First-principles data

According to DFT-r2SCAN, β-potassium carbonate (+1% uniaxial strain along [010]) has a maximum distance from O to its first-shell neighbors of 1.298 Å and a mean lateral strain ε_lat of -0.376 %.
According to DFT (LDA), Cu2SiO4 [I41/amd] has a total magnetic moment per atom of 0.0 μB/atom.